First-principles data

Task: estimate the DFT-r2SCAN result for the 18 In atoms in amorphous In-Zn-O with In:Zn = 1:3 (pristine structure from quench run 6) (remark: not checked against measurements; a learned potential made the glass).
Answer: std dev of initial-state ΔBE(In 1s) over atomic sites 0.15 eV, lowest initial-state In 1s core-level shift (CLS) with respect to the mean binding energy -0.37 eV and highest initial-state In 1s core-level shift (CLS) with respect to the atoms' mean binding energy 0.21 eV